Calculated properties

| formula | space group | case | functional | remark | result |
|---|---|---|---|---|---|
| Hf4NbC5 | R-3m, rhombohedral | dilute solid solution of oxygen | r2SCAN | - | solution energy of O on the C site -4.53 eV; enthalpy of solution of O substituting for C at the solubility limit 0.19 eV; ΔV per O-for-C substitution -1.1 Å3 |
| V5GaC2 | Immm, orthorhombic | - | r2SCAN | - | elastic shear modulus 114 GPa; Young modulus 294 GPa |
| Y3InTe2 | Immm, orthorhombic | - | r2SCAN+rVV10 | - | elastic shear modulus 34 GPa; Young modulus 85 GPa |
| CdIn4As4Se | R3m, rhombohedral | interstitial Be atom | the study of a defect (r2SCAN+rVV10, against HSE06's band edges) | - | ΔE_f of the defect at midgap under optimal growth conditions for its formation 1.23 eV; interstitial formation energy at mid-gap (elemental reference) 0.79 eV |
| Ba3SnN | Imma, orthorhombic | - | r2SCAN | - | cell volume per atom 34.5 Å³/atom |
| Ag2ZnSiO4 | Pc, monoclinic | - | r2SCAN | - | calculated E_gap 1.05 eV |
| NiAs-type PtPb | - | neutral Pt vacancy defect | r2SCAN with the RPA's correction | - | RPA-corrected platinum vacancy formation energy 0.97 eV |
| Y3Rh3Ga8 | Immm, orthorhombic | - | r2SCAN | - | formation enthalpy -0.78 eV atom⁻¹ |
| CuCdVO4 | Cmcm, orthorhombic | - | r2SCAN | - | elastic shear modulus 36 GPa; Young modulus 97 GPa |
| (110)-oriented B2 LaMg surface | Pm-3m, cubic | - | r2SCAN+rVV10 | - | workfunction 3.19 eV |
| Rb2CdSnTe4 | I-42m | - | r2SCAN+rVV10 | - | total magnetic moment per atom 0.00 μB/atom |
| CaZrNi2As2 | P63/mmc, hexagonal | - | r2SCAN+rVV10 | - | formation enthalpy -0.97 eV atom⁻¹ |
| (110)-oriented Gd3InO surface | Pm-3m, cubic | - | r2SCAN+rVV10 | - | workfunction 2.84 eV |
| CaY2O4 | Pnma, orthorhombic | - | HSE06 | - | calculated lowest direct bandgap 5.38 eV; mass per unit volume 4.84 g/cm^3; decomposition energy ΔE_d (compound minus competing phases) 69 meV/atom |
| (10-11)-oriented K2Pt(CN)6 surface | P-31m, trigonal | - | r2SCAN+rVV10 | perhaps lowered by a distortion | specific surface energy 0.26 J/m^2 |
| Hf4CuGe4 | C2/m, monoclinic | - | r2SCAN | - | K_0 144 GPa |
| Y2SiTe | I41/amd | - | HSE06 | - | calculated E_gap 0.00 eV |
| Mg4TeSe3 | R3m | - | r2SCAN+rVV10 | - | mass per unit volume 3.45 g/cm^3; decomposition energy ΔE_d (compound minus competing phases) 37 meV/atom; cohesive energy 3.56 eV atom⁻¹ |
| Sc2SbTe | R-3m | - | r2SCAN+rVV10 | - | surface energy for the energetically favored orientation and termination 0.65 J/m^2; work function Φ for the most stable facet and termination 3.55 eV |
| (001)-oriented Nb2S surface | C2/m, monoclinic | - | RPBE | - | RPBE ΔE_ads(*H) -0.12 eV; RPBE ΔE_ads(*Cl) -1.37 eV; DFT-RPBE ΔΔE_ads(H − Cl) 1.25 eV |
| TiVO3 | R3c, rhombohedral | - | r2SCAN+U+rVV10 | - | elastic shear modulus 83 GPa; Young modulus 220 GPa |
| Be2C | Fm-3m | - | r2SCAN+rVV10 | - | total magnetic moment per atom 0.00 μB/atom |
| Er2Zr3Sn4 | P63/mcm | (11-22) surface | r2SCAN | - | workfunction 3.88 eV |
| Y3ScO6 | Ia-3, cubic | - | r2SCAN | - | ε_∞ (r2SCAN) 3.89 |